Simulation summary

LaBiO3 (space group R3c, no. 161) ([0001] axis strained uniaxially by +2%) was studied in DFT (PBEsol), where its mean transverse strain equals -0.435 %.